First-principles data

Formula & Symmetry & Theory & Remark & Result \\
\hline
Li2CeHgSe4 & P2/m, no. 10 & r2SCAN meta-GGA & - & Li–Se nearest-neighbor distance 2.67 Å; Hg–Se nearest-neighbor distance 2.80 Å; Ce–Se nearest-neighbor distance 2.86 Å \\
LaNi6Ga4 & P-6m2 & r2SCAN meta-GGA & - & perceptual lightness L* 79; CIE 1976 a* coordinate 0.00; CIE 1976 b* coordinate 10; C*ab 10 \\
Sr3(Se2O5)(SeO3)Cl2 & Pnma, no. 62 & r2SCAN meta-GGA & - & formation energy per atom -2.00 eV/atom \\
CaIrGa3 & I4mm, no. 107 & r2SCAN meta-GGA & - & Ca-3d N(EF) per eV per Ca atom 0.34; Ir-5d N(EF) per eV per Ir atom 0.58; Ga-4s N(EF) per eV per Ga atom 0.050; Ga-4p N(EF) per eV per Ga atom 0.37 \\
K2Pb(SeO4)2 & R-3m, no. 166 & r2SCAN meta-GGA & - & cell volume per atom 15.2 Å³ per atom \\
Ba6IrPd2 & Pnnm, no. 58 & r2SCAN meta-GGA & - & average volume of barium atoms by Bader partitioning 43.0 Å3; average volume of iridium atoms by Bader partitioning 45.1 Å3; average volume of palladium atoms by Bader partitioning 47.2 Å3 \\
ε-GaTe & P-6m2 & r2SCAN+rVV10 & - & CBM effective mass 0.38 m_e \\
SrCrF6 & R-3, no. 148 & r2SCAN+U & - & magnetic moment per atom 0.25 μ_B/atom \\
jadarite (NaLiHSiB3O8) & - & r2SCAN meta-GGA & - & hole eff. mass (7° from [10−1]) 8.8 m_e; hole eff. mass (2° from [101]) 12 m_e; effective hole mass parallel to b 21 m_e \\
BaYPdSe3 & P21/m & r2SCAN+rVV10 & - & formation energy per atom -1.77 eV/atom \\
NbGaGe & Cmcm, no. 63 & r2SCAN meta-GGA & metallic, and in good metals electrons carry most of the heat & ratio of bulk to shear moduli (K/G) 1.52; longitudinal wave speed cL 5.84 km/s; shear wave velocity 3.46 km/s; average speed of sound 3.83 km/s; Debye temperature θD 450 K; minimum lattice thermal conductivity 1.1 W/(m K) \\
WRuP & Pnma & r2SCAN meta-GGA & - & volume-normalized absorption cross section of a small nanosphere in water (400–700 nm) 9.2 μm²/μm³; volume-normalized absorption cross section of a small nanosphere in water (700–1350 nm) 3.3 μm²/μm³ \\